First-principles data

With r²SCAN+SOC, we obtain for the HfTaNb(100) surface (No. 107) (5.0 Å film) (remark: doubtful) an electronic DOS in a window of about ±0.2 eV centered on the Fermi energy of 0.990 states/eV per atom.
With SOGGA, we obtain for the (100) surface of Ti2Pd2In (P4/mbm) (11.0 Å film) a computed electronic band gap of 0.00 eV.